Computed values

crystal	space group	functional	theoretical energy gap [eV]	experiment
monoclinic Ba5Hf5Ge2S19	P21	hybrid DFT (HSE06)	2.05	-
GaSn2Br5	P-1	DFT (r2SCAN)	2.88	-
B2O3	R3	DD-r²SCANH	11.23	B2O3 (α, hexagonal, P3121): band gap = 9.0 eV
hexagonal RbBa4Zn2Al3Bi	P-6m2	DFT (r2SCAN)	0.00	-